DFT results

Calculations on CsCuTeS₃ [P2₁3, cubic] with r²SCAN+rVV10 yield a crystal density of 3.80 g/cm^3, an energy above the lowest-energy combination of other phases of 53 meV atom⁻¹ and an atomisation energy per atom of 3.27 eV per atom.
With r2SCAN, we obtain for the hafnium zinc nitride Hf₂Zn₂N [P3̄m1, trigonal] a crystal density of 10.76 g/cm^3, an atomisation energy per atom of 4.93 eV per atom and a density of states at the Fermi energy of 0.233 per eV per atom.
Calculations on intermetallic LiRu₁₆Zn₂Al [C2/m, monoclinic] with r2SCAN yield a crystal density of 10.90 g/cm^3, an energy above the lowest-energy combination of other phases of 76 meV atom⁻¹, an atomisation energy per atom of 5.48 eV per atom and a density of states at the Fermi energy of 0.64 per eV per atom.
Calculations on the cesium copper zirconium telluride CsCuZrTe₃ [Cmcm, orthorhombic] with r2SCAN yield a crystal density of 5.63 g/cm^3, an energy above the lowest-energy combination of other phases of -28 meV atom⁻¹ and an atomisation energy per atom of 3.83 eV per atom.
Calculations on the strontium niobium oxide Sr₇Nb₂O₁₂ [P2/c, monoclinic] with MS2 yield a crystal density of 5.07 g/cm^3.
Calculations on cubic SrNbO₃ with r2SCAN yield a crystal density of 5.76 g/cm^3, an energy above the lowest-energy combination of other phases of 4 meV atom⁻¹, an atomisation energy per atom of 6.44 eV per atom and a density of states at the Fermi energy of 0.24 per eV per atom.
With r2SCAN, we obtain for CsB4O6 [R-3] a crystal density of 3.14 g/cm^3, an energy above the lowest-energy combination of other phases of 79 meV atom⁻¹ and an atomisation energy per atom of 6.30 eV per atom.
Calculations on Ti₃Si₂N₆ [R3̄m, rhombohedral] with r2SCAN yield a crystal density of 4.26 g/cm^3, an energy above the lowest-energy combination of other phases of 73 meV atom⁻¹, an atomisation energy per atom of 6.28 eV per atom and a density of states at the Fermi energy of 0.21 per eV per atom.
In experiments on Sr2N (R-3m), the density is 3.547 g/cm³ (X-ray). With r2SCAN, we obtain for the strontium nitride Sr₂N [R3̄m, rhombohedral] a crystal density of 3.52 g/cm^3, an atomisation energy per atom of 3.48 eV per atom and a density of states at the Fermi energy of 0.289 per eV per atom.
With r2SCAN, we obtain for intermetallic Zr₂NiPdSn₂ [P4̄m2, tetragonal] a crystal density of 7.99 g/cm^3, an energy above the lowest-energy combination of other phases of 10 meV atom⁻¹ and an atomisation energy per atom of 5.24 eV per atom.
Calculations on Mg₅SeS₄ [R3m, rhombohedral] with r2SCAN yield a crystal density of 2.99 g/cm^3, an energy above the lowest-energy combination of other phases of 33 meV atom⁻¹ and an atomisation energy per atom of 3.89 eV per atom.
Calculations on the calcium beryllium tungsten oxide Ca₂BeWO₆ [Fm3̄m, cubic] with r2SCAN yield a crystal density of 5.85 g/cm^3 and an atomisation energy per atom of 6.09 eV per atom.